PBEsol on HSE06 geometries predicts that Osᵢ in Si-I (charge -1, spin 1/2, about D2d symmetry, nucleus: Si with 4 Si at 2.35 to 2.36 Å, 4.48 Å from the atom with the most spin, mean of 4 alike) has a net unpaired spin inside the atomic Voronoi polyhedron of 0.004 electrons. PBEsol on HSE06 geometries predicts that Fe on Zr's site in monoclinic ZrO2 [P21/c] (charge -1, spin 5/2, about C1 symmetry, nucleus: Fe with 6 O at 1.96 to 2.34 Å, part of the defect and with the most spin) has a net unpaired spin inside the atomic Voronoi polyhedron of 4.048 electrons. r2SCAN on HSE06 geometries gives the O_N–P_Si complex in beta-Si₃N₄ [P6₃/m, No. 176] (charge -1, spin 1/2, on the N site with 3 Si at a mean 1.73 Å, about C1 symmetry, nucleus: Si with 4 N at 1.73 to 1.76 Å, 2.99 Å from the atom with the most spin) (remark: this charge is never the stable one) a net unpaired spin inside the atomic Voronoi polyhedron of 0.008 electrons. DD-PBE0 on HSE06 geometries gives Cu_Ti in rutile (TiO₂) (charge -2, spin 1/2, about C2h symmetry, nucleus: Cu with 6 O at 1.97 to 2.10 Å, part of the defect and with the most spin) a net unpaired spin inside the atomic Voronoi polyhedron of 0.710 electrons. DD-PBE0 on HSE06 geometries gives Feᵢ in monoclinic HfO₂ [P2₁/c, No. 14] (charge +3, spin 3/2, about Ci symmetry, nucleus: Hf with 7 O at 2.02 to 2.24 Å and 1 Fe at 2.59 Å, 2.59 Å from the atom with the most spin, mean of 2 alike) a net unpaired spin inside the atomic Voronoi polyhedron of -0.006 electrons. r2SCAN on HSE06 geometries gives interstitial P in zinc-blende InP [F-43m] (charge 0, spin 1/2, about Cs symmetry, nucleus: P with 4 In at 2.52 to 2.56 Å, 4.16 Å from the atom with the most spin, mean of 2 alike) a net unpaired spin inside the atomic Voronoi polyhedron of 0.012 electrons. DD-PBE0 on HSE06 geometries predicts that Auᵢ in quartz (SiO₂) [P3₂21, No. 154] (charge +2, spin 1/2, about C2 symmetry, nucleus: Au with 2 O at 2.04 Å, part of the defect and with the most spin) has a net unpaired spin inside the atomic Voronoi polyhedron of 0.665 electrons. DD-PBE0 on HSE06 geometries gives N on C's site next to interstitial H in 4H-SiC [P63mc] (4H polytype, charge +1, spin 1/2, on the quasi-cubic site of C, about Cs symmetry, nucleus: Si with 4 C at 1.88 to 1.90 Å, 3.94 Å from the atom with the most spin, mean of 2 alike) (remark: this charge is never the stable one) a net unpaired spin inside the atomic Voronoi polyhedron of 0.021 electrons. PBEsol on HSE06 geometries gives interstitial Ni in wurtzite GaN [P63mc] (charge +1, spin 1/2, about Cs symmetry, nucleus: Ga with 4 N at 1.90 to 2.10 Å and 1 Ni at 2.31 Å, 2.31 Å from the atom with the most spin, mean of 2 alike) a net unpaired spin inside the atomic Voronoi polyhedron of 0.001 electrons. r2SCAN on HSE06 geometries gives N on C's site next to interstitial H in C [Fd-3m] (charge +1, spin 1/2, about C3v symmetry, nucleus: C with 1 H at 1.20 Å and 3 C at 1.48 Å, with the most spin) a net unpaired spin inside the atomic Voronoi polyhedron of 0.411 electrons. DD-PBE0 on HSE06 geometries predicts that v_Y in cubic Y₂O₃ [Ia-3, No. 206] (charge +1, spin 1, on the Y site with 6 O at a mean 2.28 Å, about C1 symmetry, nucleus: Y with 6 O at 2.17 to 2.40 Å, 2.4 Å from the atom with the most spin) (remark: the state is in doubt) has a net unpaired spin inside the atomic Voronoi polyhedron of -0.004 electrons. DFT-HSE06 predicts that the C_N–v_N complex in sinoite (Si₂N₂O) (charge +3, spin 1/2, about C1 symmetry, nucleus: Si with 1 O at 1.61 Å, 2 N at 1.71 to 1.72 Å and 1 C at 1.81 Å, 1.81 Å from the atom with the most spin) has a net unpaired spin inside the atomic Voronoi polyhedron of 0.009 electrons, an integrated s spin density inside the atomic PAW sphere of -0.003 electrons, a p-orbital spin population in the atom's PAW sphere of -0.006 electrons and a d-projected spin magnetization within the atom's PAW sphere of 0.005 electrons. PBEsol on HSE06 geometries predicts that v_O in hexagonal La₂O₃ [P-3m1, No. 164] (charge -2, spin 1, on the O site with 4 La at a mean 2.39 Å, about C3v symmetry, nucleus: La with 6 O at 2.42 to 2.81 Å, with the most spin) has a net unpaired spin inside the atomic Voronoi polyhedron of 0.386 electrons. DD-PBE0 on HSE06 geometries gives v_P in 3C-GaP (charge +2, spin 1/2, about C3v symmetry, nucleus: Ga with 4 P at 2.35 to 2.40 Å, 6.84 Å from the atom with the most spin, mean of 3 alike) (remark: this charge is never the stable one) a net unpaired spin inside the atomic Voronoi polyhedron of 0.004 electrons. DD-PBE0 on HSE06 geometries gives Cu on Si's site in zinc-blende SiGe [F-43m] (an ordered alloy, charge 0, spin 1/2, about Cs symmetry, nucleus: Ge with 1 Cu at 2.39 Å and 3 Si at 2.39 to 2.40 Å, with the most spin) (remark: not the lowest state that a search found; not HSE06's ground state; probably depends on the cell's size; a mean over unlike nuclei or directions; sensitive to the k-mesh) a net unpaired spin inside the atomic Voronoi polyhedron of 0.177 electrons. DD-PBE0 on HSE06 geometries predicts that the Ti_In–v_In complex in cubic In₂O₃ (charge -1, spin 1/2, on the In site with 6 O at a mean 2.18 Å and the In site with 6 O at a mean 2.19 Å, about C1 symmetry, nucleus: Ti with 6 O at 1.82 to 2.22 Å, part of the defect, 5.28 Å from the atom with the most spin) (remark: this charge is never the stable one) has a net unpaired spin inside the atomic Voronoi polyhedron of 0.000 electrons.